According to HISS, a Si3≡C• dangling bond near the SiO₂/4H-SiC polar-face interfaces, model 3 (0.7 Å into the 4H-SiC from interface 2, the C face, (000-1), of 4H-SiC against SiO2, total charge 0, reaction: C• + H2 → C-H + H) (remark: one path at one site in one model; the same calculation in HSE06 missed its lab check) has an IS energy referenced to the separated reactants, neutral dangling bond and gas-phase H₂ of 0.10 eV, an apparent activation energy relative to the separated neutral dangling bond and gas-phase H₂ of 0.49 eV, a final-state energy, E_FS, with the bare neutral dangling bond and H₂ in the gas phase as the energy zero of 0.15 eV and a ΔE_rxn (separated reactants → separated products) of 0.02 eV. At the CCSD(T)//PBE0-D3(BJ) level, the gas-phase reaction SnH3(OMe) → SnH4 + HCHO (remark: not checked against measurements) shows a ΔH_rxn at 298 K of 95.2 kJ mol⁻¹. According to r²SCAN, an In atom (bonded to 6 O; 2.71 Å from the defect) at interstitial H (charge -1; as a hydroxyl; nearest metals Ga at 2.4 Å, In at 2.7 Å, In at 2.8 Å, In at 2.8 Å and In at 3.2 Å) in amorphous In-Ga-O with In:Ga = 2:1 (remark: such values missed their lab check, which had only other elements; a learned potential made the glass; it may ionize in a larger cell; metals trap two of the electrons, and in HSE06 such forms are almost never as stable as charge +1) has a C_Q (e²qQ/h) of ¹¹⁵In of 197 MHz and an EFG asymmetry parameter η of 0.46. According to one-shot HSE06 on r2SCAN+rVV10 orbitals and geometries, a free-standing (011) film of 8 cation layers cut from polar orthorhombic (Pca21) HfO2 (polar axis c, 1×2 cell, with 1 × (O²⁻ added on the positive face and O²⁻ taken off on the negative face) per 74 Å² cell) (remark: not checked against measurements; rough, as the bare film leaves this phase) has a ΔE per added surface charge pair vs. the bare slab (ΔE < 0 is favorable) of 2.495 eV.